LDA run on trigonal ordered W₀.₅Mo₀.₅SeTe in P3m1, No. 156, (0001)-plane biaxial strain: +3% finished: calculated direct band gap = 0.879 eV
PBE run on fcc Au finished: compression modulus = 142 GPa [measured: bulk modulus 165 GPa (typical value)]
LDA run on cubic FeF₃ in Pm3̄m, No. 221, under biaxial strain of +1.6% in the (001) plane, other dimensions fixed finished: max. atomic spin moment ms = 4.267 μB, energy relative to the unstrained structure = 3.351 meV/atom, mean in-plane stress σ∥ (positive = tensile) = 3.084 GPa [measured: unstrained FeF3 (pyrochlore, Fd-3m): ordered moment 3.32 μB (for Fe, neutron diffraction)]
PET-OMat-S (machine-learned potential) run on cubic CeSn₃ in Pm3̄m, No. 221 finished: speed of sound (longitudinal, polycrystalline) = 3.536 km s⁻¹, aggregate shear-wave velocity VS = 1.937 km s⁻¹, θD from the mean sound velocity = 216.2 K
PBE run on Zr11VO24 in Pmm2, +3% biaxial strain in the (001) plane, other dimensions held (remark: doubtful: the gap is so narrow that the bands may be inverted) finished: electron effective mass m* = 3.06 m₀
PBE+D3 run on 14H-SiC, (101̄0)-plane biaxial strain: -0.75% finished: electron effective mass m* = 0.46 m₀ [measured: unstrained SiC (α, P63mc): electron mass 0.6 m_e (averaged effective mass)]
r2SCAN run on orthorhombic OsFe₅Pt₂ in Cmmm, No. 65 (remark: doubtful: it includes the strain energy of another functional's geometry) finished: heat of formation = -0.02 eV/atom
PBE run on orthorhombic Zn₃S₂Se in C222, No. 21, [010] axis strained uniaxially by -1.2% finished: calculated direct band gap = 1.073 eV